Computed values

| Formula | Space group | Method | Magnetization M [Bohr magnetons per atom] |
|---|---|---|---|
| Cu1 La2 Si3 | Fmmm, No. 69 | r²SCAN | 0.00 |